Simulation summary

When Ca2GeS4 (Pnma) is calculated with HSE06 with spin-orbit coupling where it matters, at 300 K, the density-of-states mass of the holes in HSE06 is 2.26 mₑ.

When rhombohedral Ba3Mo2O9 (R-3c, no. 167) is calculated with HSE06, the calculated least direct gap is 4.40 eV, the calculated band gap with spin-orbit coupling is 4.35 eV, the density is 5.98 g/cm³ and the energy above competing phases is 23 meV/atom.

When RuAs4 (C2/m) (temperature: 300) is calculated with HSE06, the lattice thermal conductivity in its best direction at 300 K by the Boltzmann equation in HSE06 is 40.14 W/(m K), the mean lattice thermal conductivity with one isotope of each element at 300 K by the Boltzmann equation in HSE06 is 32.79 W/(m K), the share of the heat-carrying phonons' scattering that is by four-phonon collisions at 300 K by the Boltzmann equation in HSE06 is 3.7 %, the free path beyond which half of the heat is carried at 300 K by the Boltzmann equation in HSE06 is 99.4 nm, the lattice thermal conductivity along a at 300 K by the Boltzmann equation in HSE06 is 31.77 W/(m K) and the lattice thermal conductivity along b at 300 K by the Boltzmann equation in HSE06 is 40.14 W/(m K).

When orthorhombic CaCrO3 (Pnma, no. 62) (bands: r2scan, kelvin: 600) is calculated with r2SCAN+DMFT on the frontier bands at 600 K, paramagnetic, the paramagnet's lasting local moment along one axis by DMFT on the frontier bands is 1.9 μB.

When cubic Y3Cu3Sb4 (I-43d, no. 220) is calculated with GGA-PBEsol, the formation energy is -0.8 eV/atom.

We ran perturbation theory (r2SCAN) on monoclinic CuGaSeS (Cc, no. 9) (temperature: 300, bands: hse06, carriers: electrons, doping: 19) and found that its electronic permittivity, as AMSET was given it is 8.4.

When orthorhombic Tm3Os (Pnma, no. 62) is calculated with isotropic Eliashberg theory in r2SCAN, the superconducting temperature by isotropic Eliashberg theory in r2SCAN is 0.2 K.

We ran r²SCAN on tetragonal TiPd2 (I4/mmm, no. 139) and found that its volume is 15 Å³/atom.